DFT results

HSE06 run on Zr2TaNb3N2 (space group Imma) finished: N(E) within ~0.4 eV of E_F = 0.512 states/eV per atom, ΔE_mix vs. P4/nmm ZrNb2N and P4/nmm ZrTa2N = -2.127 meV atom⁻¹
SCAN+rVV10 run on cubic palladium diselenide, palladium-site bismuth (BiPd), site fraction 1/8 finished: N(E) within ~0.4 eV of E_F = 0.513 states/eV per atom
PBEsol run on Fe13Co2Ni (space group P4/mmm) finished: N(E) within ~0.4 eV of E_F = 0.890 states/eV per atom, near-E_F spin polarization = 0.56 %, largest atomic spin magnetic moment = 2.523 μ_B
r2SCAN run on Au2Cu (space group I4/mmm), gold-site palladium (PdAu), site fraction 1/18 (remark: doubtful: the cells may differ in a second way, such as a distortion that only some of them made, so their differences needn't come from the stated change) finished: N(E) within ~0.4 eV of E_F = 0.252 states/eV per atom
PBEsol run on Sc3Te4 (space group Pbam), tellurium-site iodine (ITe) (4-fold site), site fraction 1/16 finished: N(E) within ~0.4 eV of E_F = 0.459 states/eV per atom
HISS run on Ca2RhGeSn (space group C2/m), neutral vacant germanium site (VGe), periodic cell with 30 atoms finished: N(E) within ~0.4 eV of E_F = 0.369 states/eV per atom
r2SCAN run on MgRh6Si4 (space group P-6m2), neutral vacant rhodium site (VRh) (5-fold site), periodic cell with 33 atoms finished: N(E) within ~0.4 eV of E_F = 0.351 states/eV per atom
HSE06 run on CoPt3Se8 (space group R-3m), Pd substituting for Pt, 16.7% Pd finished: N(E) within ~0.4 eV of E_F = 0.254 states/eV per atom